First-principles data

* bare Co(0001), surface Co atom (bonded to 9 Co, and to O and C of the adsorbate; 0.1 Å above the adsorbate-free surface's top heavy atom; one of 2 alike) beside reacted W(CO)6 (split into C5O5W (on Co) and CO (on Co)), coverage 1.19 per nm²: RPBE ΔSCF on r2SCAN+rVV10 geometries (remark: its lab check passed, but had no case like this; its calibration, in a metal, may not carry over; other products may be lower; about the mean of a spin-split line) Co 2p3/2 core-electron binding energy (CEBE) from E_F on a scale anchored to one measured line 778.08 eV
* clean CoSi₂(111) surface with Si–Co–Si trilayer termination, surface Co atom (bonded to 7 Si, and to C of the adsorbate; 0.3 Å below the adsorbate-free surface's top heavy atom) beside reacted Co(CO)3(NO) (split into C2CoNO3 (on Co and Si) and CO (on Co)), adsorbed at an areal density of 0.91/nm²: RPBE ΔSCF on r2SCAN+rVV10 geometries (remark: its lab check passed, but had no case like this; its calibration, in a metal, may not carry over; other products may be lower) Co 2p3/2 core-electron binding energy (CEBE) from E_F on a scale anchored to one measured line 779.10 eV